First-principles data

Q: What does PBEsol give for Ti6AsPO (space group Cm)?
A: The bulk modulus is 167 GPa.

Q: What does PBEsol give for TiPtCuAl (space group F-43m)?
A: The bulk modulus is 180 GPa.

Q: What does EAM (force field) give for Zr2AgAl (space group I4/mmm)?
A: The bulk modulus is 100 GPa.

Q: What does PET-OMat-S (machine-learned potential) give for Ca2Zn3Ge (space group Pmc21)?
A: The bulk modulus is 46 GPa.

Q: What does PET-OMat-S (machine-learned potential) give for ordered WRu3Si1.5Ge0.5 (space group I4mm)?
A: The bulk modulus is 258 GPa.

Q: What does PET-OMAD-S (machine-learned potential) give for PdAu2In3Sn (space group P-1)?
A: The bulk modulus is 66 GPa.

Q: What does PBEsol give for Na2LiCoH6 (space group P-3m1)?
A: The bulk modulus is 22 GPa.

Q: What does PET-OMat-S (machine-learned potential) give for FeCo3Ga4 (space group P4/mmm)?
A: The bulk modulus is 174 GPa.

Task: estimate the PBEsol result for CaMnAsH (space group P4/nmm).
Answer: bulk modulus 73 GPa

Task: estimate the PBEsol result for Mg2PbMnO6 (space group R3).
Answer: bulk modulus 161 GPa

Task: estimate the PBEsol result for Sc4NbCo5 (space group P4/mmm).
Answer: bulk modulus 132 GPa

Task: estimate the PBEsol result for Ir6CoGa5 (space group Immm).
Answer: bulk modulus 252 GPa